Computed values

Mg at the Hf position complexed with Y at the Hf position ($\mathrm{Mg_{Hf}}$–$\mathrm{Y_{Hf}}$) in ferroelectric orthorhombic HfO$_{2}$ was studied in r2SCAN (remark: the host may rearrange around Mg_Hf(+1)), where its E$_{bind}$ for $\mathrm{Mg_{Hf}}^{+}$ + $\mathrm{Y_{Hf}}^{-}$ → ($\mathrm{Mg_{Hf}}$–$\mathrm{Y_{Hf}}$)$^{0}$ (positive if bound) equals 0.86 eV.